r2SCAN predicts that Ru₂Si₃Y₃ (space group Cmcm) has an average imaginary part of the interband relative permittivity (800–2500 nm) of 26.

r2SCAN+rVV10 shifted to the HSE06 gap gives C₁₁H₁₁Cl₂N₃O₃ (space group P-1) a photon energy at which the direct absorption coefficient reaches 1 μm⁻¹ of 3.70 eV, a calculated absorption onset energy minus bandgap of 0.18 eV, a photon energy at which the direct absorption coefficient reaches 10 μm⁻¹ of 3.70 eV, an α at 589 nm (direct transitions only) of 0.00 per μm and a η_max of an ideal 0.5 μm thick solar cell (direct transitions only) of 0.5 %.